DFT results

According to DFT (r2SCAN), an In atom (bonded to 5 O; 2.57 Å from the defect) at an O vacancy holding two H (charge 0; as two H on metals; the missing O was bonded to 3 In; nearest metals In at 1.8 Å, In at 2.2 Å, In at 2.3 Å, In at 3.1 Å and In at 3.3 Å) in a-In-Zn-O (cation ratio In:Zn = 5:1) (remark: such values missed their lab check, which had only other elements; a learned potential made the glass; includes a lasting rearrangement of the glass) has a quadrupole coupling C_Q of ¹¹⁵In of -151 MHz and a field-gradient asymmetry η of 0.55.

According to LAK on r²SCAN geometries, an In atom (bonded to 6 O at 2.15 to 2.32 Å) in amorphous mixed oxide of indium, gallium and zinc in the atomic proportions 3:2:1 (non-defective cell, melt-quench realization 3) (remark: such values missed their lab check, which had only other elements; a learned potential made the glass) has a quadrupole coupling C_Q of ¹¹⁵In of 114 MHz.

According to r²SCAN with semicore states, an In atom (bonded to 5 O at 2.09 to 2.22 Å) in a-In2O3 (non-defective cell, melt-quench realization 6) (remark: such values missed their lab check, which had only other elements; a learned potential made the glass) has a quadrupole coupling C_Q of ¹¹⁵In of -135 MHz.

According to LAK on r²SCAN geometries, an In atom (bonded to 5 O; 3.50 Å from the defect) at interstitial H (charge -1; as H on metal; nearest metals In at 1.9 Å, In at 2.0 Å, In at 2.7 Å, In at 2.9 Å and In at 3.5 Å) in amorphous mixed oxide of indium, gallium and zinc in the atomic proportions 4:1:1 (remark: such values missed their lab check, which had only other elements; a learned potential made the glass; usually not the lowest form at this charge) has a quadrupole coupling C_Q of ¹¹⁵In of -81 MHz.